DFT results

HSE06 ΔSCF on r2SCAN+rVV10 geometries predicts that a surface Hf atom (bonded to 4 F and 4 O; 2.2 Å below the adsorbate-free surface's top heavy atom) beside intact adsorbed CF3COOH on fluorinated monoclinic HfO2(-111), with 18.3 F per nm² (coverage 0.76 per nm²) (remark: its lab check passed, but had no case like this; the surface is metastable, as it has a lower form; a bond of the surface opens; less sure for a transition metal in a compound) has a binding energy offset of the hafnium 4f7/2 photoemission peak from the substrate's own peak of 0.99 eV.